Computed values

Al₂CuTa [P4/mmm] | DFT-r2SCAN | elastic constant (C11): 269 GPa | elastic constant (C12): 102 GPa | elastic constant (C13): 96.4 GPa | elastic constant (C33): 270 GPa | elastic constant (C44): 104 GPa | elastic constant (C66): 117 GPa